Calculated properties

With DFT (PBEsol), we obtain for the Hf_Zr defect (next to 3 N) in Al2Zr4CN (space group P-3m1) (site fraction 1/16) a lattice parameter along the a axis of 3.259 angstrom, a unit cell dimension c of 14.35 angstrom, a mean distance between the dopant and its 3 nearest neighbours of 2.210 angstrom and a per-atom volume change ΔV/V0 of -0.304 %.
With DFT (PBE), we obtain for MoWO6 (space group P4mm) a lattice parameter along the a axis of 5.312 angstrom and a unit cell dimension c of 4.085 angstrom.
With DFT (PBEsol), we obtain for Cd8Se5Te3 (space group Cm) a lattice parameter along the a axis of 29.80 angstrom, a b of 4.411 angstrom and a unit cell dimension c of 7.635 angstrom.
Calculations on MoZrN2 (space group P-6m2) with DFT (PBEsol) yield a lattice parameter along the a axis of 2.977 angstrom, a unit cell dimension c of 5.574 angstrom, a calculated density of 8.351 g/cm^3, a mean NN distance of 2.177 angstrom and a shortest interatomic contact of 2.140 angstrom.
Calculations on the Al_Zn defect in ZnCdTe2 (space group P3m1) (site fraction 1/9) with DFT (PBE) yield a lattice parameter along the a axis of 4.549 angstrom, a unit cell dimension c of 7.431 angstrom, a mean distance between the dopant and its 4 nearest neighbours of 2.732 angstrom and a per-atom volume change ΔV/V0 of 1.224 %.
With DFT (PBEsol), we obtain for Cu (copper) a lattice parameter along the a axis of 3.579 angstrom, a calculated density of 9.207 g/cm^3, a mean NN distance of 2.531 angstrom and a shortest interatomic contact of 2.531 angstrom. When it is measured, a = 3.61 Å (fcc, 298 K) and the density is 8.95 g/cm³ (300 K).
Calculations on Ga2NAs (space group R3m) with DFT (PBE) yield a lattice parameter along the a axis of 3.635 angstrom, a unit cell dimension c of 18.28 angstrom, a calculated density of 5.438 g/cm^3, a mean NN distance of 2.117 angstrom and a shortest interatomic contact of 1.967 angstrom.
Calculations on Br substituting for Se (next to 3 Nb) in VNbSe2S2 (space group P3m1) (1 in 8) with rev-vdW-DF2 yield a lattice parameter along the a axis of 3.365 angstrom, a unit cell dimension c of 12.02 angstrom, a mean distance between the dopant and its 3 nearest neighbours of 2.732 angstrom and a per-atom volume change ΔV/V0 of 1.375 %.